At the DFT-r2SCAN level, RbAgMgCdSe4 [P3m1] (no spin) shows an atomic volume of 27.8 Å^3/atom. At the DFT-r2SCAN level, orthorhombic RuIr4Pd2Hg3Ga6 [Pmmm] shows an E_form of -0.38 eV per atom. According to DFT-r2SCAN, cubic ThPtGe(1 1 0) [F-43m] has a surface formation energy of 1.46 J/m². According to HSE06+D3, monoclinic Sn3WS5 [Pc] has a calculated smallest direct band-gap energy Eg,dir of 1.21 eV, a calculated Eg^SOC of 0.80 eV, a volumetric mass density of 6.06 g/cm³ and a formation energy with respect to competing phases of 40 meV/atom.